Relaxed structures from a DFT study of an ordered monolayer of the carboxylic acid C19H38O2 (R-COOH → RCOO* + ½ H2, R = octadecyl) on bare tetragonal W2N(001), of the β-Mo2N type

They can include metastable forms, forms that only their symmetry keeps from distorting, and reference structures, such as a clean host or a free molecule. Many lattices were held, and may come from another functional. Learned potentials proposed many of the starting structures, and made any amorphous part.

A slab (12 N and 24 W atoms), relaxed in rev-vdW-DF2 with the first 18 atoms held:
36
Lattice="-3.0256 9.0769 0 -6.0513 0 0 0 0 54" pbc="T T F"
W -3.026 0 1
W -6.051 3.026 1
W -3.026 6.051 1
N -1.513 1.513 1.143
N -4.538 4.538 1.143
N -7.564 7.564 1.143
W 0 0 1.286
W -3.026 3.026 1.286
W -6.051 6.051 1.286
W -4.538 1.513 2.96
W -1.513 4.538 2.96
W -4.538 7.564 2.96
N -3.026 0 3.103
N -6.051 3.026 3.103
N -3.026 6.051 3.103
W -1.513 1.513 3.246
W -4.538 4.538 3.246
W -7.564 7.564 3.246
N -4.538 1.512 5.1
N -1.512 4.538 5.1
N -4.538 7.563 5.101
W -3.025 3.025 5.163
W -6.051 6.05 5.164
W -3.025 9.076 5.164
W -3.025 0 5.375
W -6.053 3.025 5.375
W -3.024 6.052 5.375
W -1.516 1.513 7.036
W -4.538 4.536 7.036
W -7.561 7.562 7.036
W -4.542 1.512 7.129
W -7.563 4.54 7.129
W -4.536 7.565 7.129
N -3.025 3.024 7.391
N -6.048 6.051 7.393
N -9.075 9.075 7.394
